Simulation summary

aqueous half-reaction [Mn(HO2)2(H2O2)(OH)(H2O)2] + e⁻ ⇌ [Mn(HO2)3(H2O)3]⁻, ligand, in any protonation state: peroxide; ωB97M-V/SMD//B3LYP-D4 with 12 explicit outer waters (remark: the method's mean absolute error on like measurements is 0.19 V); standard reduction potential E° versus the standard hydrogen electrode 0.28 V
aqueous half-reaction [CoF4(H2O)2]⁻ + e⁻ ⇌ [CoF4(H2O)2]²⁻; PBE0-D3(BJ)/SMD//B3LYP-D4 with 12 explicit outer waters (remark: the method's mean absolute error on like measurements is 0.19 V); standard reduction potential E° versus the standard hydrogen electrode 1.63 V
the aqueous half-reaction [RuF4(H2O)2] + e⁻ ⇌ [RuF4(H2O)2]⁻; PBE0-D3(BJ)/SMD//B3LYP-D4 with no outer waters and a literature proton hydration energy (remark: the same calculation in ωB97M-V/SMD missed its lab check; the method's mean absolute error on like measurements is 0.38 V); standard reduction potential E° versus the standard hydrogen electrode 0.46 V
the aqueous half-reaction [MnO4]⁻ + e⁻ ⇌ [MnO4]²⁻; r²SCAN-D4/SMD//B3LYP-D4 with 12 explicit outer waters (remark: the method's mean absolute error on like measurements is 0.30 V); standard reduction potential E° versus the standard hydrogen electrode 0.63 V
aqueous half-reaction [MnCl3(H2O)3] + e⁻ ⇌ [MnCl3(H2O)2]⁻ + H2O; ωB97M-V/SMD//B3LYP-D4 with 12 explicit outer waters (remark: the method's mean absolute error on like measurements is 0.19 V); standard reduction potential E° versus the standard hydrogen electrode 1.41 V
aqueous half-reaction [Ce(SO4)2(H2O)5] + H2O + e⁻ ⇌ [Ce(SO4)2(H2O)6]⁻, ligand, in any protonation state: sulfate; ωB97M-V/SMD//B3LYP-D4 with 12 explicit outer waters (remark: the method's mean absolute error on like measurements is 0.19 V); standard reduction potential E° versus the standard hydrogen electrode 1.86 V
the aqueous half-reaction [MoO3(OH)]⁻ + H2O + H⁺ + e⁻ ⇌ [MoO(OH)4]⁻; ωB97M-V/SMD//B3LYP-D4 with 12 explicit outer waters (remark: the method's mean absolute error on like measurements is 0.19 V); standard reduction potential E° versus the standard hydrogen electrode 0.09 V
aqueous half-reaction [SeO2(OH)2] + 2 e⁻ ⇌ [SeO3]²⁻ + H2O; ωB97M-V/SMD//B3LYP-D4 with 12 explicit outer waters plus a DLPNO-CCSD(T) correction found without them (remark: the method's mean absolute error on like measurements is 0.09 V; a structure keeps a stray imaginary mode; a species often fell apart among outer waters); standard reduction potential E° versus the standard hydrogen electrode 0.79 V
aqueous half-reaction [Ti(H2O)7]⁴⁺ + e⁻ ⇌ [Ti(H2O)6]³⁺ + H2O; r²SCAN-D4/SMD//B3LYP-D4 with no outer waters and a literature proton hydration energy (remark: the same calculation in ωB97M-V/SMD missed its lab check; the method's mean absolute error on like measurements is 0.26 V); standard reduction potential E° versus the standard hydrogen electrode 1.68 V
aqueous half-reaction [RuF6]²⁻ + e⁻ ⇌ [RuF6]³⁻; LC-ωPBE-D3(BJ)/SMD//B3LYP-D4 with no outer waters and a literature proton hydration energy (remark: the same calculation in ωB97M-V/SMD missed its lab check; the method's mean absolute error on like measurements is 0.44 V); standard reduction potential E° versus the standard hydrogen electrode -0.43 V
aqueous half-reaction [Co(C6H5O7)(H2O)3] + e⁻ ⇌ [Co(C6H5O7)(H2O)3]⁻, ligand, in any protonation state: citrate; r²SCAN-D4/SMD//B3LYP-D4 with no outer waters and a literature proton hydration energy (remark: the same calculation in ωB97M-V/SMD missed its lab check; the method's mean absolute error on like measurements is 0.26 V); standard reduction potential E° versus the standard hydrogen electrode 0.47 V
aqueous half-reaction [RuO2F3(H2O)]⁻ + 2 H⁺ + 2 e⁻ ⇌ [RuF3(OH)2(H2O)]⁻; PBE0-D3(BJ)/SMD//B3LYP-D4 with 12 explicit outer waters (remark: the method's mean absolute error on like measurements is 0.19 V); standard reduction potential E° versus the standard hydrogen electrode 1.37 V
the aqueous half-reaction [IrCl2(H2O)4]²⁺ + e⁻ ⇌ [IrCl2(H2O)4]⁺; PBE0-D3(BJ)/SMD//B3LYP-D4 with 12 explicit outer waters (remark: the method's mean absolute error on like measurements is 0.19 V); standard reduction potential E° versus the standard hydrogen electrode 1.36 V
aqueous half-reaction [SnF3(OH)3]²⁻ + 2 H⁺ + 2 e⁻ ⇌ [SnF3(OH)]²⁻ + 2 H2O; LC-ωPBE-D3(BJ)/SMD//B3LYP-D4 with no outer waters (remark: the same calculation in ωB97M-V/SMD missed its lab check; the method's mean absolute error on like measurements is 0.44 V); standard reduction potential E° versus the standard hydrogen electrode -0.15 V
aqueous half-reaction [Cu(H3SiO4)(H2O)5]⁺ + e⁻ ⇌ [Cu(H3SiO4)(H2O)] + 4 H2O, ligand, in any protonation state: silicate; r²SCAN-D4/SMD//B3LYP-D4 with 12 explicit outer waters (remark: the method's mean absolute error on like measurements is 0.30 V); standard reduction potential E° versus the standard hydrogen electrode -0.07 V
the aqueous half-reaction [VO(OH)(H2O)4]⁺ + e⁻ ⇌ [V(OH)3(H2O)3]; PBE0-D3(BJ)/SMD//B3LYP-D4 with 12 explicit outer waters (remark: the method's mean absolute error on like measurements is 0.19 V); standard reduction potential E° versus the standard hydrogen electrode 0.24 V